DFT results

We ran r2SCAN+rVV10 + harmonic transition-state theory on rescaled r2SCAN geometries and vibrations on Oᵢ diffusion in molybdenum in Im3̄m, #229 (remark: the same calculation in r2SCAN missed its lab check on diffusivities; in at least one functional the barrier is too small to resolve; rough, as the barrier is comparable to kT) and found that its log10 of the diffusivity in m²/s (100 °C) is -8.7, its log10 of the diffusivity in m²/s (400 °C) is -8.4, its log10 of the diffusivity in m²/s (800 °C) is -8.3, its activation energy of diffusion (Arrhenius slope at 400 °C) is 0.05 eV and its log10 of the diffusion prefactor D0 in m²/s (400 °C) is -8.1.
When a Zn atom (bonded to 4 O at 1.87 to 2.07 Å) in a-InGaZnO₄ (melt-quench model no. 7, without defects) is calculated with HSE06 on r2SCAN geometries (remark: such values missed their lab check; a learned potential made the glass; the sign means little, as η is near 1), the quadrupole coupling C_Q of ⁶⁷Zn is 23.9 MHz.
When the gas-phase reaction SiF(CH3)3 → SiF(CH3)2 + CH3 is calculated with a collision-limit estimate on CCSD(T)//PBE0-D3(BJ) with Lindemann falloff (remark: not checked against measurements), the log10 of an upper bound on the rate constant in s⁻¹ (300 °C, in 100 Pa of N2) is -17.1.
We ran r2SCAN + transition-state theory with a kT/h prefactor on near-interface V_O for SiO₂ on the polar c-plane faces of 4H-SiC (5.2 Å into the amorphous SiO2 from interface 1, the Si face, (0001), of 4H-SiC against SiO2, total charge 0, reaction: Si-Si + H2O → Si-OH + H-Si) (remark: one path at one site in one model; not checked against measurements) and found that its log10 of the zero-point-corrected forward rate per second (at 125 °C) is -1.4, its log10 of the zero-point-corrected forward rate per second (at 400 °C) is 4.7, its log10 of the zero-point-corrected reverse rate per second (at 125 °C) is -27.3 and its log10 of the zero-point-corrected reverse rate per second (at 400 °C) is -10.6.
When alumina in R3̄c, #167 (α-Al2O3 structure type, tensile axis ∥ [21̄1̄0], other σij = 0) is calculated with DFT (r2SCAN) (remark: past the first instability in r2SCAN), the true tensile stress (at 15% tensile strain) is 41.8 GPa, the true tensile stress (at 17.5% tensile strain) is 42.2 GPa and the true tensile stress (at 20% tensile strain) is 40.7 GPa.
When the gas-phase reaction Al(Me-amd)(CH3)2 → Al(CH3)2 + Me-amd (Me-amd: N,N'-dimethylacetamidinate) is calculated with r2SCAN+rVV10//PBE0-D3(BJ) (remark: not checked against measurements), the reaction enthalpy at 298 K is 475.5 kJ/mol.
When ordered O-for-Si substitution (1 per 16 Si sites) in silicon in Fd3̄m, #227 (charge-neutral Si₁₅O supercell, space group Imm2, sheared along [112̄] on the (111) plane, all other stresses zero) is calculated with DFT (r2SCAN) (remark: the cell distorts with no load, and only one orientation of that was followed), the true shear stress (at 1.4% shear strain) is 0.64 GPa, the true shear stress (at 3.5% shear strain) is 1.55 GPa, the true shear stress (at 7% shear strain) is 2.96 GPa, the true shear stress (at 10.5% shear strain) is 4.23 GPa, the true shear stress (at 14% shear strain) is 5.32 GPa and the true shear stress (at 17.5% shear strain) is 6.21 GPa.
We ran rev-vdW-DF2//r2SCAN+rVV10 on HfCl4 adsorbed on a full inhibitor layer of 1,3-diisopropylimidazol-2-ylidene (bound by IiPr + H* → C9H17N2*; 0.7 per nm²) on amorphous SiO₂ film surface with an areal OH density of 4.1/nm² (1.45 nm² supercell) (remark: not checked against measurements; includes a rearrangement of the surface; one patch of a glass that a learned potential made; the slab has a lower form) and found that its molecular adsorption energy (negative if bound) is -2.12 eV.
When the fluorine-on-oxygen substitutional defect in Ga₂O₃ (amorphous) (on a threefold-coordinated O site with Ga neighbors at 1.81, 1.89 and 1.90 Å in the pristine host) is calculated with HISS (remark: a learned potential made the glass; not checked against measurements; one site in one model), the reaction energy of filling the O vacancy (negative if favourable) (from ½F2, charge 0 when empty and +1 when filled, Fermi level at the conduction band minimum) is -3.20 eV and the reaction energy of filling the O vacancy (negative if favourable) (from ½F2, charge +2 when empty and +1 when filled, Fermi level at the conduction band minimum) is -7.06 eV.
We ran r2SCAN ΔSCF on r2SCAN+rVV10 geometries on a surface Si atom (bonded to 3 N, and to O of the adsorbate; 1.4 Å below the adsorbate-free surface's top heavy atom) beside reacted MeCHO (turned into C2H6NO (with NH2 from the slab, on Si)) on β-Si₃N₄(0001) (6.0 NH₂/nm², 6.0 NH/nm²) (adsorption density 0.67 nm⁻²) (remark: its lab check passed, but had no case like this; other products may be lower) and found that its core-level Si 2p3/2 binding energy (from the vacuum level of the adsorbate-free surface, calibrated to one measured line) is 104.99 eV, its core-level Si 2p3/2 binding-energy shift (relative to the substrate's own line) is 0.32 eV, its initial-state part of the Si 2p3/2 shift (relative to the substrate's own line) is 0.10 eV and its final-state (screening) part of the Si 2p3/2 shift (relative to the substrate's own line) is 0.22 eV.
When iron in Im3̄m, #229 ((110)[11̄0] shear loading, all other σij = 0) is calculated with DFT (PBEsol), the shear modulus (at small strain) is 77 GPa.
When the gas-phase dissociative ionization e⁻ + RhCp(CO)(N2) → RhCp(CO)⁺ + N2 + 2 e⁻ is calculated with r2SCAN-D4//ωB97X-D3(BJ) (remark: not checked against measurements), the thermochemical threshold energy at 0 K is 8.13 eV.
We ran transition-state theory with Eckart tunneling on ωB97M-V//ωB97X-D3(BJ) on the gas-phase protolysis Co(acac)2 + HCOOH → Co(HCOO)(acac) + Hacac (Hacac: acetylacetone (enol), acac: acetylacetonate) (remark: this method missed its lab check on rates; overstated, as the saddle lies below the reactants) and found that its log10 of the reaction probability per collision (100 °C, high-pressure limit) is -4.3, its log10 of the reaction probability per collision (200 °C, high-pressure limit) is -4.3, its log10 of the reaction probability per collision (300 °C, high-pressure limit) is -4.5 and its log10 of the reaction probability per collision (400 °C, high-pressure limit) is -4.6.
When the bcc W(110) / Mo-terminated A15 Mo3Si(001) junction (layers listed bottom to top, 20:6 commensurate supercell, up to 1.7% strain, close-packed directions misaligned by 10° between successive crystals) is calculated with r2SCAN + Landauer transport (remark: this method missed its lab check on sharp joins of pure metals; an idealized interface; may not be converged; a lower structure may exist), the specific resistance is 1.78 fΩ m², the mean electron reflection probability (incident from the lower W) is 59.1 %, the mean electron reflection probability (incident from the upper Mo3Si) is 58.7 % and the Landauer conductance per area is 0.3315 ×10¹⁵ S/m².
When the reaction Ru(Me-amd)* → Ru(CH3NC(CH3)NCH2)* + H* on Ru(10-11) (Me-amd: N,N'-dimethylacetamidinate) is calculated with RPBE//rev-vdW-DF2, the activation barrier from the adsorbed reactant is 0.29 eV.
We ran RPBE//rev-vdW-DF2 on Pt(cyclo[C(CH2)CHCHCHCH])(CH3)3 adsorbed on Si-terminated PtSi(011) (axes b < a < c) (remark: the same calculation in rev-vdW-DF2 missed its lab check; a pose with a barely broken bond is lower; some starts fell apart, so it may be short-lived) and found that its formation energy (against Pt(s), CH4(g) and H2(g)) is 10.65 eV.
We ran r2SCAN ΔSCF on r2SCAN+rVV10 geometries on a surface As atom (bonded to H and 3 Ga; 0.4 Å below the adsorbate-free surface's top heavy atom) beside reacted HBr (split into Br (on Ga) and H (on As)) on bare GaAs(110) surface (adsorption density 0.74 nm⁻²) (remark: its lab check passed, but had no case like this; other products may be lower) and found that its core-level As 3d5/2 binding-energy shift (relative to the substrate's own line) is 0.82 eV, its initial-state part of the As 3d5/2 shift (relative to the substrate's own line) is 0.47 eV and its final-state (screening) part of the As 3d5/2 shift (relative to the substrate's own line) is 0.35 eV.
We ran r2SCAN+rVV10 on the MnP-type NiSi(010) / one sheet of h-BN / MnP-type NiSi(010) junction (bottom to top, 3:16:3 surface-cell match, max strain 2%, close-packed rows of each layer rotated 10° then 10° from the layer below, zigzag rows for the sheet) (remark: an idealized interface; a layer is distorted or partly rebuilt; a lower structure may exist) and found that its net Bader charge per area of the lower NiSi is 0.1 e/nm², its net Bader charge per area of the h-BN is -0.1 e/nm² and its net Bader charge per area of the upper NiSi is 0.1 e/nm².
We ran r2SCAN-D4//ωB97X-D3(BJ) on the gas-phase dissociative electron attachment e⁻ + SnCl3(acac) → SnCl2(acac) + Cl⁻ (acac: acetylacetonato) (remark: not checked against measurements) and found that its thermochemical threshold energy at 0 K is -0.14 eV.
When the gas-phase reaction Te(iPr)2 + NH3 → Te(iPr)(NH2) + C3H8 is calculated with transition-state theory on PBE0-D3(BJ) (remark: not checked against measurements; the barrier from the reactants' complex may be much higher), the log10 of the rate per molecule in s⁻¹ under 100 Pa of the co-reactant (200 °C) is -22.8, the log10 of the rate per molecule in s⁻¹ under 100 Pa of the co-reactant (300 °C) is -18.3 and the log10 of the rate per molecule in s⁻¹ under 100 Pa of the co-reactant (400 °C) is -15.2.
When a B_O center in magnesium oxide is calculated with DD-RSH-CAM, the zero phonon line (electron capture at charge +4) is 5.35 eV, the relaxation energy (electron capture at charge +4) is 1.44 eV, the mean phonon energy (electron capture at charge +4) is 85 meV, the lower bound on the Huang Rhys factor (electron capture at charge +4) is 17.0, the classical barrier to nonradiative capture (electron capture at charge +4) is 2.64 eV and the emission peak if radiative (electron capture at charge +4) is 3.91 eV.
When the reaction NiCp(NO)* → Ni(NO)* + (Cp)* on Al/Ni-terminated NiAl(110) is calculated with harmonic transition-state theory on rev-vdW-DF2 (remark: this method missed its lab check on barriers), the log10 of the forward rate constant in s⁻¹ (200 °C) is -3.7, the log10 of the forward rate constant in s⁻¹ (300 °C) is -0.8, the log10 of the forward rate constant in s⁻¹ (400 °C) is 1.2, the log10 of the backward rate constant in s⁻¹ (300 °C, per site at unit coverages) is 7.7 and the log10 of the reaction probability per collision from the gas (300 °C) is -0.5.
We ran r2SCAN (VASP) on boron on a germanium site at a coherent twin boundary (CTB) on (111) in germanium in Fd3̄m, #227 (q = 0, incl. its charge carrier as under heavy doping, this site minus the bulk site) (remark: not checked against measurements) and found that its site energy (1.2 Å from the fault's middle, in hexagonal stacking) is 0.062 eV, its site energy (2.1 Å from the fault's middle, in cubic stacking) is 0.012 eV, its site energy (4.5 Å from the fault's middle, in cubic stacking) is -0.001 eV and its site energy (5.3 Å from the fault's middle, in cubic stacking) is -0.003 eV.
We ran DFT (r2SCAN) on Ga/La co-substituted wurtzite AlN with cation-site fractions of 4.17% Ga and 4.17% La (zero pressure, one Al₄₄Ga₂La₂N₄₈ SQS) (remark: the same calculation in HSE06 missed its lab check) and found that its theoretical band gap (counting any defect levels) is 3.81 eV.